* TiHfSr2O6 in I4/m, No. 87: GLLB-SC (remark: doubtful) electron effective mass 0.98 electron masses
* ZrS2 (zirconium disulfide) in P42/nmc, No. 137: r2SCAN meta-GGA volume 20.8 Å³ per atom
* Cd5Se4Te in I-4m2, No. 119: DFT-LDA electron effective mass 0.05 electron masses
* zinc-blende SnGe, under 4 GPa pressure: DFT (PBEsol) (remark: doubtful) density of states within about 0.2 eV of the Fermi level 0.025 states/eV per atom